Computed values

Formula	Case	Functional	Remark	Result
clean tungsten (110) surface	reaction HfI4 → HfI3* + I* at a full inhibitor layer of aniline (bound by aniline → C6H6N* + ½ H2; 2.7 per nm²), less one molecule per cell,, 10 Pa gas pressure, 1.48 nm² cell	transition-state theory on rev-vdW-DF2//r²SCAN+rVV10	not checked against measurements; other bonds change too; with estimated vibrations	log10 k$_r$ (reverse reaction, k$_r$ in s⁻¹) at 250 °C -0.8
bare TiN(100)	reaction [CH2O3S]H* + RuO4 → [CH2O3S]ORuO2(OH)* at a full inhibitor layer of methanesulfonic acid (bound by MeSO3H → CH3SO3* + ½ H2; 5.6 per nm²), 1.78 nm² cell, gas at 10 Pa	transition-state theory on rev-vdW-DF2//r²SCAN+rVV10	not checked against measurements; an unconfirmed saddle; its electronic state is in doubt; with estimated vibrations	log10 k$_r$ (reverse reaction, k$_r$ in s⁻¹) at 250 °C -3.0; base-10 logarithm of the reactive sticking coefficient, 250 °C -14.9
clean ruthenium (10-10) surface	reaction Ru(EtCp)2 → C14H17Ru* + H* (by C-H scission; Ru(EtCp)2 = bis(ethylcyclopentadienyl)ruthenium) at a full inhibitor layer of (dimethylamino)trimethylsilane (bound by SiMe3(NMe2) → SiC5H14N* + ½ H2; 2.2 per nm²), less one molecule per cell,, 10 Pa gas pressure, 0.92 nm² cell	transition-state theory on rev-vdW-DF2//r²SCAN+rVV10	not checked against measurements; its electronic state is in doubt; r2SCAN+rVV10's magnetism here may be an artefact; with estimated vibrations	log10 k$_r$ (reverse reaction, k$_r$ in s⁻¹) at 250 °C 3.4; base-10 logarithm of the reactive sticking coefficient, 250 °C 0.0
bare Cu(111)	reaction HfI4 → HfI3* + I* at a full inhibitor layer of butylphosphonic acid (bound by BuPO3H2 → PC4H10O3* + ½ H2; 5.4 per nm²), 1.48 nm² cell, gas at 10 Pa	transition-state theory on optB88-vdW//r²SCAN+rVV10	not checked against measurements; a higher saddle may lie on the way; a product has no bond to the surface, and might desorb; a surface atom is drawn up, over an unknown barrier; an inhibitor lifts off the surface, over an unknown barrier; an unconfirmed saddle; includes a rearrangement of the surface; the inhibitors move aside, over an unknown barrier; with estimated vibrations	log10 k$_r$ (reverse reaction, k$_r$ in s⁻¹) at 250 °C 8.0
a-Al$_2$O$_3$ (7.2 OH/nm²)	reaction O-H* + Si3H8 → O-SiH2(SiH3)* + SiH4, 10 Pa gas pressure, 1.11 nm² cell	transition-state theory on optB88-vdW//r²SCAN+rVV10	r2SCAN+rVV10 missed its lab check on sticking probabilities; one patch of a glass that a learned potential made; other bonds change too; the slab has a lower form; with estimated vibrations	log10 k$_r$ (reverse reaction, k$_r$ in s⁻¹) at 250 °C -6.8; base-10 logarithm of the reactive sticking coefficient, 250 °C -8.2
bare Si-Co-Si-terminated CoSi$_2$(111) surface	reaction MoCl5 → MoCl4* + Cl* at a full inhibitor layer of (dimethylamino)trimethylsilane (bound by SiMe3(NMe2) → SiC5H14N* + H*; 2.7 per nm²), 10 Pa gas pressure, 1.10 nm² cell	transition-state theory on rev-vdW-DF2//r²SCAN+rVV10	not checked against measurements; from a constrained structure, not a true saddle; includes a rearrangement of the surface; other bonds change too; the inhibitors move aside, over an unknown barrier; the top may be a constrained point on the way into the layer; with estimated vibrations	log10 k$_r$ (reverse reaction, k$_r$ in s⁻¹) at 400 °C 2.5
hydroxylated monoclinic HfO2(-111), with 2.3 terminal OH and 2.3 bridging OH per nm²	reaction O-H* + HfCp(NMe2)3 → O-Hf(C5H5)(NMe2)2* + HNMe2 (HfCp(NMe2)3 = (cyclopentadienyl)tris(dimethylamido)hafnium), 1.31 nm² cell, gas at 10 Pa	transition-state theory on optB88-vdW//r²SCAN+rVV10	r2SCAN+rVV10 missed its lab check on sticking probabilities; a lower path may exist	log10 k$_r$ (reverse reaction, k$_r$ in s⁻¹) at 250 °C 9.4; base-10 logarithm of the reactive sticking coefficient, 250 °C 0.0
clean platinum (111) surface	reaction MoCl5 → MoCl4* + Cl* at a full inhibitor layer of butanal (bound by butanal → C4H7O* + ½ H2; 5.4 per nm²), 10 Pa gas pressure, 1.67 nm² cell	transition-state theory on r²SCAN+rVV10	not checked against measurements; a product has no bond to the surface, and might desorb; the inhibitors move aside, over an unknown barrier; the reference layer relaxed to a lower form; with estimated vibrations	log10 k$_r$ (reverse reaction, k$_r$ in s⁻¹) at 400 °C 5.6
clean c-TaN(100), distorted	reaction Mo(C6H6)2 → Mo(C6H6)* + C6H6*, 10 Pa gas pressure, 1.54 nm² cell	transition-state theory on rev-vdW-DF2//r²SCAN+rVV10	this method missed its lab check on sticking probabilities; a lower, reacted state exists; from a constrained structure, not a true saddle; the ideal slab's distortion is peculiar to this cell; with estimated vibrations	log10 k$_r$ (reverse reaction, k$_r$ in s⁻¹) at 250 °C -13.3
Si(100)-2×1:Cl, with a single Cl on every dimer atom	reaction Ru(PhEt)(Et-chd) → Ru(PhEt)* + Et-chd (Ru(PhEt)(Et-chd) = (1-ethyl-1,4-cyclohexadiene)(ethylbenzene)ruthenium), 10 Pa gas pressure, 1.18 nm² cell	transition-state theory on rev-vdW-DF2//r²SCAN+rVV10	this method missed its lab check on sticking probabilities; a lower path may exist; a spin crossing wasn't calculated; crowded by its periodic images	log10 k$_r$ (reverse reaction, k$_r$ in s⁻¹) at 250 °C 7.4; base-10 logarithm of the reactive sticking coefficient, 250 °C -18.8
OH-covered wurtzite CoO(0001) (5.7 bridging OH/nm²) as a model for the native oxide on Co	reaction MoCl5 → MoCl4* + Cl* at a full inhibitor layer of 3-hexyne (bound by hexyne + H* → C6H11*; 2.8 per nm²), 10 Pa gas pressure, 1.40 nm² cell	transition-state theory on HSE06-D3(BJ)//r²SCAN+rVV10	not checked against measurements; from a constrained structure, not a true saddle; its electronic state is in doubt; with estimated vibrations	log10 k$_r$ (reverse reaction, k$_r$ in s⁻¹) at 400 °C 3.3
hydroxylated (0001) face of hexagonal La$_2$O$_3$ at an areal OH density of 10.0 nm⁻²	reaction Ru(tmm)(CO)3 → RuC7H6O3* (in which the surface's O-H bond parts; Ru(tmm)(CO)3 = tricarbonyl(trimethylenemethane)ruthenium) at a full inhibitor layer of aniline (bound by aniline + OH* → C6H6N* + H2O; 3.3 per nm²), 10 Pa gas pressure, 1.20 nm² cell	transition-state theory on r²SCAN+rVV10	not checked against measurements; includes a rearrangement of the surface; other bonds change too; the inhibitors move aside, over an unknown barrier; the slab has a lower form; the surface has many forms, and lower ones may exist; with estimated vibrations	log10 k$_r$ (reverse reaction, k$_r$ in s⁻¹) at 250 °C -2.6
hydroxylated ZrO$_2$(-111) in the monoclinic phase, with 4.5 bridging OH/nm²	reaction Mo(cht)(CO)3 → Mo(cht)(CO)2* + CO (Mo(cht)(CO)3 = tricarbonyl(cycloheptatriene)molybdenum), 10 Pa gas pressure, 1.33 nm² cell	transition-state theory on HSE06-D3(BJ)//r²SCAN+rVV10	r2SCAN+rVV10 missed its lab check on sticking probabilities; a lower, reacted state exists; the saddle may be that of another motion; with estimated vibrations	log10 k$_r$ (reverse reaction, k$_r$ in s⁻¹) at 250 °C -0.2; base-10 logarithm of the reactive sticking coefficient, 250 °C -13.4
hydroxylated wurtzite ZnO(0001), with 5.6 bridging OH per nm²	reaction Ru(tmm)(CO)3 → RuC7H6O3* (in which the surface's O-H bond parts; Ru(tmm)(CO)3 = tricarbonyl(trimethylenemethane)ruthenium) at a full inhibitor layer of (dimethylamino)trimethylsilane (bound by SiMe3(NMe2) + H* → SiC3H9* + C2H7N; 2.8 per nm²), less one molecule per cell,, 1.44 nm² cell, gas at 10 Pa	transition-state theory on ωB97M-V//r²SCAN+rVV10	not checked against measurements; other bonds change too; the polar slab has an unscreened field; with estimated vibrations	log10 k$_r$ (reverse reaction, k$_r$ in s⁻¹) at 250 °C 3.9
rutile SnO$_2$(110) terminated by 4.7 terminal and 4.7 bridging OH groups per nm²	reaction O-H* + MoCl5 → O-MoCl4* + HCl, 10 Pa gas pressure, 1.29 nm² cell	transition-state theory on r²SCAN+rVV10	this method missed its lab check on sticking probabilities; other bonds change too; sensitive to the slab's thickness; the saddle may be that of another motion	log10 k$_r$ (reverse reaction, k$_r$ in s⁻¹) at 250 °C 10.2; base-10 logarithm of the reactive sticking coefficient, 250 °C 0.0
Cu$_2$O(100) model of the Cu native oxide, with 5.6 bridging OH sites per nm²	reaction O-H* + MoO2(acac)2 → O-MoO2(acac)* + Hacac (MoO2(acac)2 = bis(acetylacetonato)dioxomolybdenum), 10 Pa gas pressure, 1.43 nm² cell	transition-state theory on HSE06-D3(BJ)//r²SCAN+rVV10	r2SCAN+rVV10 missed its lab check on sticking probabilities; a lower path may exist; a structure isn't fully relaxed; crowded by its periodic images; the saddle covers only part of the step	log10 k$_r$ (reverse reaction, k$_r$ in s⁻¹) at 250 °C 12.8